Crystal & Space group & Functional & Result \\
\hline
MoTa₂N₃ & R32, No. 155 & AM05 & volume 10.4 Å³ per atom \\
InYTe₂ & Amm2, No. 38 & DFT-LDA & energy of formation -0.99 eV per atom \\